RbPb3Br7 (space group C2/m) by HSE06 hybrid DFT → calculated Eg 3.32 eV
In2AgAsSe2 (space group I-4m2, no. 119) by HSE06 hybrid DFT → calculated Eg 0.54 eV
LiPF (space group P-3m1, no. 164) by HSE06 hybrid DFT → calculated Eg 2.74 eV
Cr2GaNa3S6 (space group C2/m, no. 12) by HSE06 hybrid DFT → calculated Eg 2.86 eV
NiAg4F7 (space group P-1, no. 2) by r²SCAN+U → calculated Eg 0.00 eV
VPu3Na4S8 (space group R-3m, no. 166) by HSE06 hybrid DFT → calculated Eg 1.12 eV
CoLi8N3 (space group C2/m, no. 12) by HSE06 hybrid DFT → calculated Eg 1.48 eV
ZnLiCsS2 (space group I-4m2, no. 119) by HSE06 hybrid DFT → calculated Eg 3.75 eV
PbTlI2Cl (space group Cmcm, no. 63) by HSE06 hybrid DFT → calculated Eg 3.11 eV
SrPr2Sc2O7 (space group I4/mmm) by GW (G₀W₀@r²SCAN) (remark: 4f levels left out) → calculated Eg 5.65 eV
Sn3PtS8 (space group R-3m, no. 166) by HSE06 hybrid DFT → calculated Eg 1.86 eV
Ba8P4OF2 (space group I4/mmm, no. 139) by HSE06 hybrid DFT → calculated Eg 1.27 eV
Mg2Al3CrS8 (space group R-3m) by HSE06 hybrid DFT → calculated Eg 3.05 eV
YMgFe2O6 (space group P1) by HSE06 hybrid DFT → calculated Eg 1.31 eV
Ba4Zr3TiO12 (space group P4/mmm) by GW (G₀W₀@r²SCAN) → calculated Eg 3.57 eV
Ag2Pd2La7 (space group Imm2, no. 44) by r2SCAN meta-GGA → calculated Eg 0.00 eV
Y4RuIr3 (space group I4/mmm) by r2SCAN meta-GGA → calculated Eg 0.00 eV
Sb2F13 (space group P-1, no. 2) by HSE06 hybrid DFT → calculated Eg 0.00 eV
SbP3Se9 (space group Cc, no. 9) by r²SCAN+rVV10 → calculated Eg 1.35 eV
InScMgSe3 (space group Cmcm, no. 63) by HSE06 hybrid DFT → calculated Eg 1.89 eV
BaNi6As2 (space group P4/mmm) by r2SCAN meta-GGA → calculated Eg 0.00 eV
C4H5N3S (space group P2_1/c, no. 14) by HSE06 hybrid DFT → calculated Eg 3.49 eV
Li5CrO4 (space group P2/m) by HSE06 hybrid DFT → calculated Eg 4.88 eV
AlIrNiSc (space group F-43m, no. 216) by r2SCAN meta-GGA → calculated Eg 0.00 eV
LiNaSbCl6 (space group P-31c, no. 163) by r²SCAN+rVV10 → calculated Eg 0.28 eV
CsSb2O8P (space group C2/m, no. 12) by HSE06 hybrid DFT → calculated Eg 4.14 eV
LiPd7 (space group Fm-3m) by r2SCAN meta-GGA → calculated Eg 0.00 eV
NH4Cu(HSeO3)2Cl (space group Pnma) by r²SCAN+U → calculated Eg 2.44 eV
VSbS2 (space group C2/c, no. 15) by HSE06 hybrid DFT → calculated Eg 0.00 eV
BaSr2Ca2 (space group P4/mbm) by r2SCAN meta-GGA → calculated Eg 0.00 eV
OsCs2O4 (space group Cmcm, no. 63) by HSE06 hybrid DFT → calculated Eg 2.54 eV
Bi2Cu4S5 (space group R-3m) by HSE06 hybrid DFT → calculated Eg 0.00 eV